PBEsol on HSE06 geometries predicts that the Al-O pair (Al_Si–O_N) in sinoite (Si₂N₂O) (charge +1, spin 1/2, about C1 symmetry, nucleus: Al with 2 O at 1.67 to 1.85 Å and 2 N at 1.78 to 1.90 Å, part of the defect, 1.9 Å from the atom with the most spin) (remark: the isotropic part lacks core polarization) has an a_iso(²⁷Al) of -15.9 MHz and a ²⁷Al dipolar hyperfine coupling b (A∥ = a_iso + 2b) of 0.40 MHz.